Within RPBE at r2SCAN's lattice, N on O's site next to interstitial H in alpha-quartz SiO2 (P3221) (charge +1, C1 symmetry, local vibrational mode: the only one, mainly a stretch of N-H) is found to have an ω_harm of 3323 1/cm.
The band of the Si-H stretch of SiH bonded to three Si (3 modes per cell) at the reacting site before the step N-H* + HfCl4 → N-HfCl3* + HCl on Si(100)-(2×1), with one NH2 and one H on each dimer, and every NH2 on the same side of the row (1.2 nm² cell) was studied in r2SCAN+rVV10, where its intensity-weighted ⟨ν̃_harm⟩ equals 2127 1/cm, its fundamental frequency in the Morse oscillator model equals 2045 1/cm and its ω_harm (D in place of H) equals 1530 1/cm.